Within PET-OMat-S (machine-learned potential), Sn2CTe6 (space group C222, #21) (under 3 GPa pressure) is found to have a cell volume per atom of 39 Å^3/atom.